[r2SCAN+rVV10 on r2SCAN geometries] BeO (P63mc), cleavage on the (0001) plane, w-structure, fracture between planes separated by 1.65 Å, exposing Be on one side and O on the opposite side (remark: not checked against measurements): peak traction (in rigid separation, estimated at r2SCAN's peak opening) = 58.9 GPa
[PBEsol on rescaled r2SCAN geometries] BeTe (F-43m), cleavage on the (111) plane, cut between atomic planes 2.45 Å apart, with Be outermost on one side and Te on the other (remark: not checked against measurements): peak traction (in rigid separation, estimated at r2SCAN's peak opening) = 13.5 GPa
[r²SCAN] CdSe (F-43m), cleavage on the (100) plane, cleaved between atomic layers 1.53 Å apart, one surface Se-terminated and the other Cd-terminated (remark: not checked against measurements): peak traction (in rigid separation) = 16.1 GPa, opening at the peak traction = 0.97 Å
[r2SCAN+rVV10 on r2SCAN geometries] AlN (P63mc), cleavage on the (11-22) plane, wurtzite, corrugated split, halves interlocked by 0.31 Å, Al-terminated and N-terminated faces (remark: not checked against measurements; this cut was chosen for its relaxed work, and a flat one may break fewer bonds): peak traction (in rigid separation, estimated at r2SCAN's peak opening) = 60.8 GPa